First-principles data

compound & system & method & remark & result \\
\hline
bare Ru(0001) slab & reaction MoO2Cl2 → MoOCl2* + O* at a full inhibitor layer of 3-hexyne (bound by hexyne → C6H9* + ½ H2; 3.2 per nm²), supercell area of 1.57 nm² & rev-vdW-DF2//r2SCAN+rVV10 & not checked against measurements; from a constrained structure, not a true saddle; the inhibitors move aside, over an unknown barrier; the top may be a constrained point on the way into the layer & apparent barrier (transition state vs. separated reactants) 0.63 eV; shift of the transition-state energy by the inhibitor, inhibited less uninhibited surface, each at its best site 3.15 eV \\
amorphous SiO2 with 4.1 OH per nm², carrying the product of O-H* + Mo(NMe2)4 → O-Mo(NMe2)3* + HNMe2 & reaction Mo(NMe2)3* + H2 → MoH(NMe2)2* + HNMe2, 1.45 nm² cell & r2SCAN+rVV10 & not checked against measurements; a structure isn't fully relaxed; one patch of a glass that a learned potential made; the slab has a lower form & apparent barrier (transition state vs. separated reactants) 0.84 eV; net reaction energy with reactants and products at infinite separation 0.84 eV; by-product desorption energy 0.76 eV \\